DFT results

## Si2CSn in Fmm2, No. 42, +3% biaxial strain in the (010) plane
HSE results
theoretical lowest direct bandgap: 0.258 eV
total energy per atom referenced to zero strain: 23.84 meV per atom
half-trace of the in-plane stress tensor (compression negative): 6.513 GPa

## VMo in P4/nmm, No. 129, 4 + 4 superlattice
GGA-PBEsol results
cell volume per atom: 14 Å^3/atom

## Mn4HgSTe4 in R3m, No. 160
HSE results
remark: not the ground state
maximum local spin moment: 4.699 μ_B

## IrB in P-6m2
MACE-MPA-0 (machine-learned potential) results
energy difference ΔE with respect to the P4/nmm phase: -17.54 meV per atom

## RbScC2S6 in R-3, No. 148
GGA-PBEsol results
remark: doubtful
mean high-frequency relative permittivity: 5.485
orientationally averaged refractive index in the long-wavelength limit: 2.342

## PbMgZn2Se2Te2 in Cm, No. 8
v2-sregTM results
hole effective mass (harmonic mean over directions): 0.678 m_e

## NbMoV2C2 in P4mm
AM05 results
theoretical band gap: 0.0 eV

## CaWO4 in I41/a, +2% uniaxial strain along [001]
r2SCAN+D3(BJ) results
theoretical lowest direct bandgap: 4.619 eV

## Ti3MoSi2Ge2 in Pmm2
GGA-PBEsol results
remark: without LO-TO splitting
highest phonon wavenumber at q = 0 (without LO–TO splitting): 403 cm⁻¹

## Sc3Ni2Zn in P4/mmm, No. 123, +1.2% biaxial strain in the (100) plane
BLYP results
D(E) averaged from about 0.2 eV below to about 0.2 eV above E_F: 0.746 states/eV per atom
total energy per atom referenced to zero strain: 2.435 meV per atom
half-trace of the in-plane stress tensor (compression negative): 1.788 GPa

## Rb4Sr4AsPBi2 in I4mm, No. 107
HSEsol results
cell volume per atom: 42 Å^3/atom

## SnSiSe4 in I-4, No. 82
HSE results
theoretical lowest direct bandgap: 2.623 eV